antifluorite lithium telluride by r²SCAN → bulk modulus 27 GPa
TlF3 (Pnma) by r²SCAN → bulk modulus 73 GPa
LaCuAu2Si (I4mm) by r²SCAN → bulk modulus 111 GPa
tetragonal UFeCoSi₂ (P4/nmm, no. 129), spin-unpolarized by r²SCAN → bulk modulus 193 GPa
tetragonal Tl₂HgSnTe₄ (I4̄2m, no. 121) by r2SCAN+rVV10 → bulk modulus 27 GPa
ZrCuSiAs-type LaZnAsO (P4/nmm) by r2SCAN+rVV10 → bulk modulus 79 GPa
BaAl2Si2 (I4/mmm) by r²SCAN → bulk modulus 49 GPa
tetragonal URe₄B₄ (P4₂/nmc, no. 137) by r²SCAN → bulk modulus 301 GPa
cubic TaReOsSi (F4̄3m, no. 216) by r²SCAN → bulk modulus 306 GPa
tetragonal YCu₂Ga₂ (I4/mmm, no. 139) by r²SCAN → bulk modulus 103 GPa
rhombohedral LiSc(CO₃)₂ (R3̄, no. 148) by r²SCAN → bulk modulus 69 GPa
trigonal CrFeBe₄ (P3̄m1, no. 164) by r²SCAN → bulk modulus 132 GPa
alpha-sodium metavanadate by r2SCAN+rVV10 → bulk modulus 37 GPa
tetragonal Tl₂HgGeSe₄ (I4̄2m, no. 121) by r²SCAN → bulk modulus 28 GPa
orthorhombic CsAgZrSe₃ (Cmcm, no. 63) by r²SCAN → bulk modulus 34 GPa
tetragonal Ta₃Co₂Ni₄Ga₃ (I4/mmm, no. 139) by r²SCAN → bulk modulus 211 GPa